DFT results

orthorhombic Cs$_{4}$AgAu$_{3}$O$_{4}$ in Fmm2; PBEsol; density 6.859 g/cm³; mean distance to the nearest neighbour 2.327 Å; lattice constant a 6.143 Å; lattice constant b 14.43 Å; lattice constant c 14.14 Å; mean distance from Au to its 2 nearest neighbours 2.016 Å
cubic GeTe in Fm-3m, (100) surface, 12.0 Å film; PBEsol; calculated band gap 0.5 eV; vs lab value: bulk GeTe (R3m): optical gap 0.5 eV